First-principles data

According to DFT (r2SCAN), Sc2WAl3 in R-3m (remark: the magnetic order is undecided) has a magnetic moment of 0.00 μB/atom. At the DFT (r2SCAN) level, Ge1 S1 in Pmc2$_{1}$, orthorhombic shows a magnetic moment of 0.00 μB/atom. According to hybrid DFT (HSE06), Ge1 Ni1 O3 in R$\bar{3}$, rhombohedral has a magnetic moment of 0.00 μB/atom. At the r2SCAN+U level, Sr3FeGaO6 in Cmmm shows a magnetic moment of 0.00 μB/atom. According to r2SCAN+U, As2 Mn1 O4 in C2, monoclinic has a magnetic moment of 0.00 μB/atom. According to DFT (r2SCAN), ordered Sn$_{0.7}$Ge$_{0.3}$O$_{2}$ in P2/c, monoclinic has a magnetic moment of 0.00 μB/atom. At the DFT (r2SCAN) level, Co1 Ge2 Rh1 in Pmc2$_{1}$, orthorhombic shows a magnetic moment of 0.00 μB/atom. At the DFT (r2SCAN) level, Bi2 Ni1 Pr1 in P4/nmm, tetragonal (remark: 4f moments left out) shows a magnetic moment of 0.00 μB/atom. At the hybrid DFT (HSE06) level, Cu1 Li3 S2 in P4$_{2}$/mcm, tetragonal shows a magnetic moment of 0.00 μB/atom. According to hybrid DFT (HSE06), In12AlP13 in R3 has a magnetic moment of 0.00 μB/atom. At the r2SCAN+rVV10 level, Cs2 S9 Sc6 in P$\bar{3}$1m, trigonal shows a magnetic moment of 0.00 μB/atom. At the DFT (r2SCAN) level, Ca4 N7 Zr4 in R3m, rhombohedral shows a magnetic moment of 0.00 μB/atom. At the hybrid DFT (HSE06) level, Mg2 O7 Zn5 in I4/mmm, tetragonal shows a magnetic moment of 0.00 μB/atom. At the DFT (r2SCAN) level, Mn11Pd21 in P4/mmm shows a magnetic moment of 0.66 μB/atom. At the hybrid DFT (HSE06) level, Mn6 Na1 O24 Ti8 in Pmmm, orthorhombic (remark: the magnetic order is undecided) shows a magnetic moment of 0.03 μB/atom. At the DFT (r2SCAN) level, K1 N2 Ta1 in Pbca, orthorhombic shows a magnetic moment of 0.00 μB/atom. According to DFT (r2SCAN), Cd4 O9 Ta2 in P2$_{1}$/c, monoclinic has a magnetic moment of 0.00 μB/atom. At the r2SCAN+rVV10 level, ordered MoSe$_{0.5}$S$_{1.5}$ in P3m1, trigonal shows a magnetic moment of 0.00 μB/atom. At the DFT (r2SCAN) level, Pt1 Te1 in P6$_{3}$/mmc, hexagonal shows a magnetic moment of 0.00 μB/atom. At the DFT (r2SCAN) level, N36 Zn17 Zr18 in P3m1, trigonal shows a magnetic moment of 0.00 μB/atom. According to r2SCAN+rVV10, Ga1 S1 in P4$_{2}$/m, tetragonal has a magnetic moment of 0.00 μB/atom. At the hybrid DFT (HSE06) level, As2 O6 Sr1 in P$\bar{3}$1m, trigonal shows a magnetic moment of 0.00 μB/atom. At the r2SCAN+U level, Gd7Cu16MgO32 in P1 (remark: the magnetic order is undecided) shows a magnetic moment of 1.00 μB/atom. According to DFT (r2SCAN), Ba3 Mg1 O9 Ti1 W1 in P6$_{3}$mc, hexagonal has a magnetic moment of 0.00 μB/atom.